DFT results

surface reaction MoO(CH3)Cl2_ads → Mo(CH3)Cl2_ads + O_ads on single-crystal Mo(110) by RPBE//rev-vdW-DF2 (remark: this method puts whole depositions too far uphill; a bond is so stretched that an adsorbate may be little more than its pieces) => reaction energy with each species adsorbed separately -0.13 eV